First-principles data

GW (G0W0@PBE) gives HfSiO4 (Cmmm) a theoretical direct gap Eg,dir of 3.665 eV.
PBEsol+D3(BJ) predicts that GaAl2BN4 (Amm2) (remark: doubtful: it includes the strain energy of another functional's geometry) has a ΔEf of -0.4 eV atom⁻¹.
DFT (LDA) gives Pb2HfSnO6 (lead hafnium tin oxide) (I4mm) an electron effective mass m* of 0.32 m₀.
PET-MAD-S 1.6 (machine-learned potential) gives NaCl-type RbH (under biaxial strain of -0.75% in the (001) plane) an energy relative to the unstrained structure of 0.298 meV per atom and an average in-plane stress (tensile positive) of -0.252 GPa.
DFT (LDA) predicts that HgZnSeTe (R3m) (-3% (10-10) biaxial strain, out-of-plane dimension fixed) (remark: without LO-TO splitting) has a top zone-centre optical mode of 206 cm⁻¹.
MACE-MPA-0+D3(BJ) (machine-learned potential) gives SnSi7C8 (Cm) a softest optical mode frequency at q = 0 (negative if unstable) of 128.4 cm⁻¹.
SevenNet-l3i5 (machine-learned potential) predicts that intermetallic CaY6Ag (P-6m2) has a cell volume per atom of 31 Å^3/atom.
MACE-MPA-0 (machine-learned potential) gives MgPbTi2O6 (magnesium lead titanium oxide) (I4mm) a cell volume per atom of 14 Å^3/atom.